First-principles data

[DD-RSH-CAM] Sb4TeSe3Cl4 (space group P3m1), -2.4% biaxial strain in the (0001) plane: theoretical electronic band gap = 1.89 eV
[PET-OMAD-S (machine-learned potential)] Cs2NiTeO6 (space group P-3m1, no. 164): G_Hill = 14.66 GPa, modulus of elasticity (Hill average) = 38.30 GPa, second-order elastic constant C11 = 40.16 GPa, second-order elastic constant C12 = 18.36 GPa, second-order elastic constant C13 = 6.01 GPa, second-order elastic constant C33 = 211.1 GPa
[rev-vdW-DF2] SnSeTe, 2D sheet: work function = 5.57 eV
[GGA-PBEsol] CuPd6Sb2 (space group P-62m, no. 189): ΔEf = -0.31 eV atom⁻¹
[SevenNet-0 (machine-learned potential)] Au3AgIn3Sn2 (space group C222_1, no. 20): minimum optical phonon frequency ω_min at the Γ point (imaginary modes negative) = 14.00 cm⁻¹
[r²SCAN] LaLu2TaO7 (space group Cmcm, no. 63): longest Ta–neighbour distance in the first coordination sphere = 2.005 Å
[r²SCAN] SC16 GaAs (space group Pa-3, no. 205), -4.5% strain along [111], no Poisson relaxation: total energy per atom referenced to zero strain = 19.41 meV atom⁻¹, uniaxial stress (+ tensile, − compressive) = -6.844 GPa
[TASK] Fe4SiGe3 (space group Im-3m) (remark: doubtful): density of electronic states g(E) within roughly 0.2 eV on either side of the Fermi level = 0.252 states/eV per atom